The (0001) surface of Tl2W3Te7I6 (space group P31m) was studied in r2SCAN+rVV10 (remark: may be polar), where its specific surface energy equals 0.10 J m-2.

Within r²SCAN, the (10-14) surface of ScMoC2 (space group R-3m) is found to have a specific surface energy of 1.22 J m-2.